First-principles data

compound; symmetry; case; method; remark; result
CdHgBr₂I₂; P4̄m2, no. 115; (001) biaxial strain, ε = +3%; PBE+D3(BJ); -; "unit-cell edge length a 4.445 Å; c-axis lattice parameter 11.22 Å; crystal density 5.442 g/cc; average nearest-neighbor distance ⟨d_NN⟩ 2.752 Å; shortest Cd–X distance (X in the first shell) 2.818 Å; maximum first-shell Cd–neighbour separation r_max 2.818 Å"
ScBiSb₂Te₆; -; two-dimensional crystal; LDA; -; calculated lowest direct band-gap energy E_dir 1.140 eV
Al4PAs3; R3m; -; MACE-MPA-0 (machine-learned potential); -; "G_Hill 36.91 GPa; modulus of elasticity (Hill average) 97.05 GPa; elastic constant C11 145.0 GPa; elastic constant C12 62.79 GPa; elastic constant C13 53.72 GPa; elastic constant C33 154.5 GPa"
AgCuSnBi; P3m1, no. 156; -; GGA-PBE; -; mean atomic volume 23.1 Å^3/atom
MgCdZn₂O₄; Pm, no. 6; (100) biaxial strain, ε = +1%; HSE06@PBE; -; calculated lowest direct band-gap energy E_dir 2.318 eV
YGe₂SbTe₅; P3m1, no. 156; (0001) biaxial strain, ε = -0.75%; HSE06@PBE; -; calculated lowest direct band-gap energy E_dir 0.809 eV
HfTa; P4/mmm, no. 123; -; LDA; -; formation enthalpy 0.20 eV/atom
SnGeO₄; I4₁md, no. 109; (001) biaxial strain, ε = +3%; GGA-PBE; -; m_e* 0.18 m_0
CoCu; P6̄m2, no. 187; -; EAM (force field); -; "elastic constant C44 49.48 GPa; Poisson's ratio ν_H in the Hill approximation 0.311; polycrystalline P-wave velocity 5.013 km/s; v_t (polycrystal) 2.626 km/s; θ_D^el 387.5 K"
W₂Se₃Te; P3m1, no. 156; (0001) biaxial strain, ε = +1%; rev-vdW-DF2; -; strain component in the direction normal to (0001) -0.467 %
V₂CO; R3̄m, no. 166; under biaxial strain of +2% in the (0001) plane, other dimensions fixed; GGA-PBEsol; -; "average nearest-neighbor distance ⟨d_NN⟩ 2.064 Å; shortest C–X distance (X in the first shell) 2.009 Å; maximum first-shell C–neighbour separation r_max 2.009 Å"
Ga₂CS; R3m, no. 160; -; vdW-DF2; -; lowest zone-center optical phonon frequency (negative if imaginary) 94.16 1/cm
CdZnS₂; P3m1, no. 156; under biaxial strain of +1% in the (0001) plane, other dimensions fixed; GGA-PBEsol; doubtful; "mean clamped-ion dielectric constant 6.260; polarization-averaged long-wavelength refractive index 2.502"
gallium(II) sulfide; -; two-dimensional crystal, in-plane uniaxial ε = +1%, ⊥ shortest lattice translation; GGA-PBE; -; "average nearest-neighbor distance ⟨d_NN⟩ 2.373 Å; thickness excluding van der Waals radii 4.657 Å; shortest Ga–X distance (X in the first shell) 2.373 Å; maximum first-shell Ga–neighbour separation r_max 2.480 Å; lateral strain ε_lat (in-plane) -0.243 %"
HfMn₆Ge₆; P6/mmm, no. 191; -; r²SCAN; -; "electronic density of states near the Fermi level (within about 0.4 eV) 0.338 states/eV per atom; spin polarization near E_F 5.65 %; largest single-site spin moment (m_max) 2.356 Bohr magnetons"
SnSiGe2; R3m; +1.6% biaxial strain in the (0001) plane; MACE-MPA-0 (machine-learned potential); -; mean atomic volume 25.8 Å^3/atom